DFT results

- low-cristobalite SiO2 (101) facet terminated by single silanols at 4.9/nm², C atom (in C10H10O3Sc; bonded to H, 2 C and Sc; C-C 1.47 to 1.52 Å, C-Sc 2.31 Å) of the adsorbed product of the step O-Sc(C5H5)2* + O3 → O-Sc(C5H5)(C5H5O3)* (earlier: ScCp3 binds at O-H and loses Cp as CpH), areal coverage of 0.61 per square nanometer: r²SCAN+rVV10 (remark: the product may have lower forms) C-H bond distance 1.10 Å, height relative to the topmost heavy atom of the surface before adsorption 2.1 Å